{"compound": "hexagonal CaRhHgH", "space_group": "P-6m2", "method": "r2SCAN meta-GGA", "formation energy [eV/atom]": -0.5}